Calculated properties

## ScCu2Si2 in I4/mmm
DFT-PBEsol results
bulk modulus: 134 GPa

## hexagonal titanium diboride
DFT-PBEsol results
bulk modulus: 265 GPa
experiment: bulk modulus 240 GPa (hexagonal, from single-crystal elastic constants)

## trigonal Al3 Cu1 Ni1 in P3m1
DFT-r2SCAN results
bulk modulus: 132 GPa

## trigonal ordered Ga0.5Al0.5P0.5Sb0.5 in P3m1
DFT-PBEsol results
bulk modulus: 66 GPa

## tetragonal platinum(II) sulfide, at 7.5 GPa
DFT-PBEsol results
bulk modulus: 183 GPa

## tetragonal Ir1 Nb1 Ru2 in P4/mmm
DFT-PBEsol results
bulk modulus: 314 GPa

## wurtzite cadmium sulfide
DFT-PBEsol results
bulk modulus: 62 GPa
experiment: bulk modulus 62.6 GPa (wurtzite)

## tetragonal Pb1 Se2 Sn1 in P4/mmm
DFT-PBEsol results
bulk modulus: 56 GPa

## B2 ScCd
PET-MAD-S 1.6 (machine-learned potential) results
bulk modulus: 65 GPa

## tetragonal ordered In0.5Al1.5NAs in P-4m2
PET-OMAD-S (machine-learned potential) results
bulk modulus: 108 GPa

## 3C-germanium carbide
DFT (LDA) results
bulk modulus: 195 GPa

## BeZnS2 in P3m1, +3% biaxial strain in the (0001) plane
DFT-PBEsol results
bulk modulus: 72 GPa